Calculated properties

Formula & Symmetry & Method & Result \\
\hline
tetragonal BiF4 & I4/mmm & r²SCAN+rVV10 & E_form -2.1 eV/atom \\
monoclinic Zn2Ni3O8 & C2/m & r²SCAN+U & rms vibrational amplitude of zinc along a single axis at T = 0 K 0.041 Å; rms vibrational amplitude of nickel along a single axis at T = 0 K 0.033 Å; rms vibrational amplitude of oxygen along a single axis at T = 0 K 0.051 Å \\